{"compound": "P_Ti substitutional defect at the (131) twin boundary in C54-type TiSi2", "system": "substituting on the most open Ti site, one solute atom per 0.73 nm², with a the shortest axis and c the longest", "method": "DFT-r2SCAN", "remark": "not checked against measurements", "solute binding energy relative to a substitutional site in bulk TiSi2, negative if bound [eV]": -0.97}